First-principles data

compound	symmetry	method	result
monoclinic Sn3Ni3In	Cm, monoclinic	PET-OMat-S (machine-learned potential)	Voigt–Reuss–Hill shear modulus 43.78 GPa; Young's modulus E in the Hill approximation 114.2 GPa; Poisson's ratio (Voigt–Reuss–Hill average) 0.304; vL (polycrystal) 4.285 km s⁻¹; shear sound speed (polycrystalline) 2.275 km s⁻¹; Debye temperature (elastic) 288.0 K
monoclinic Pt2TiSe4Te2	Cm, monoclinic	r2SCAN+D3(BJ)	mean bond length between the Ti site and its 8 nearest neighbours 2.786 Å
monoclinic Ni2Co2Ru	C2/m, monoclinic	GGA-PBEsol	atomic volume 11.0 Å^3/atom
cubic Ir7Sb	Fm-3m, cubic	GFN1-xTB (tight binding)	Voigt–Reuss–Hill shear modulus 131.0 GPa; Young's modulus E in the Hill approximation 327.1 GPa; elastic stiffness constant C11 362.9 GPa; elastic stiffness constant C12 143.5 GPa; elastic stiffness constant C44 147.5 GPa; Poisson's ratio (Voigt–Reuss–Hill average) 0.248